According to LAK on r2SCAN geometries, an In atom (bonded to 4 O and 1 H; to 5 O without the defect; 1.81 Å from the defect) at an O vacancy holding one H (charge -1; as H on metal; the missing O was bonded to 1 In and 2 Zn; nearest metals Zn at 1.9 Å, In at 2.4 Å, Zn at 2.8 Å, Ga at 3.2 Å and Ga at 3.4 Å) in amorphous InGaZnO4 of low density (5.24 g/cm³) (remark: such values missed their lab check, which had only other elements; a learned potential made the glass; metals trap two of the electrons, and in HSE06 such forms are almost never as stable as charge +1) has a ¹¹⁵In nuclear quadrupole coupling constant (C_Q) of 362 MHz.